Computed values

WC run on tetragonal LaNiPtSi2(100) (I4mm), film 8.3 angstroms in thickness finished: computed energy band gap = 0.00 eV
PBE+D3(BJ) run on monoclinic GaIn5Se4Te2 (Cm), free-standing 2D crystal, N = 2 layers finished: computed energy band gap = 0.81 eV
WC run on orthorhombic Cu2LaPt3 (Cmmm) finished: computed energy band gap = 0.00 eV
GGA-PBE run on tetragonal MoO10V2W (P-4) finished: computed energy band gap = 0.15 eV
GGA-PBEsol run on trigonal Li5NaP2(11-20) (P3m1), film 4.3 angstroms in thickness finished: computed energy band gap = 0.64 eV
HSE run on chalcopyrite copper indium selenide(110) (I-42d), film 8.3 angstroms in thickness finished: computed energy band gap = 1.49 eV; vs observed: bulk CuInSe2 (I-42d): band gap 1.01 eV
rev-vdW-DF2 run on orthorhombic palladium monosilicide(100), film 5.5 angstroms in thickness finished: computed energy band gap = 0.00 eV; vs observed: bulk PdSi (B31, Pnma): band gap 0 eV (a metal, no gap)
DFT-LDA run on monoclinic GeS2Sn(010) (Cm), film 7.7 angstroms in thickness finished: computed energy band gap = 0.72 eV
GGA-PBEsol run on 3R-CuLaO2(11-20), film 7.6 angstroms in thickness finished: computed energy band gap = 2.09 eV
GGA-PBEsol run on HgAs2O6 (P-31m), (11-20) surface, 7.4 Å film finished: computed energy band gap = 2.04 eV
PBE0 run on In2Ga2P2SbAs (Pm) finished: computed energy band gap = 1.21 eV
GGA-PBE run on Y2GaSn2As (Amm2), (010) surface, 8.8 Å film finished: computed energy band gap = 0.00 eV